{"compound": "freestanding (10-10)-oriented film of wurtzite ZnO (P63mc, 6 cation layers thick)", "system": "p(2×1), clean surfaces, 1 substitutional In at Zn sites with 1 N at O sites per 34 Å² cell, dopants in the second cation layer from the surface", "method": "r2SCAN on r2SCAN+rVV10 geometries", "remark": "the same calculation in r2SCAN+rVV10 missed its lab check", "E_seg(In) vs. slab center, negative means segregation is favored [eV per In]": -0.115}
{"compound": "a free-standing (001) film of 6 cation layers cut from polar orthorhombic (Pca21) ZrO2", "system": "polar axis c, 1×2 cell, with 2 × (OH⁻ added on the positive face and H⁺ added on the negative face), doped with 2 In for Zr and 1 O vacancy per 53 Å² cell, dopants in the outermost cation layer at the polarization's negative face", "method": "PBEsol on r2SCAN+rVV10 geometries", "remark": "the same calculation in r2SCAN+rVV10 missed its lab check; includes a rearrangement of a face with the dopants in the middle", "E_seg(In) vs. slab center, negative means segregation is favored [eV per In]": -0.354}